According to HSE06 on r²SCAN geometries, a Zn atom (bonded to 4 O at 1.93 to 2.09 Å) in amorphous GaZnO_x (Ga/Zn = 1/1) (non-defective cell, melt-quench realization 5) (remark: such values missed their lab check; a learned potential made the glass) has a ⁶⁷Zn quadrupolar coupling constant C_Q of 21.9 MHz.